DFT results

Ni in an interstitial position (Ni_i) in Ta3CAs (Cmcm) was studied in r²SCAN, where its binding energy of one added Ni atom equals -2.67 eV, its volume that one added Ni atom takes up equals 20.4 Å³ and its change of the cell's net moment with one Ni atom added equals 0.00 μB.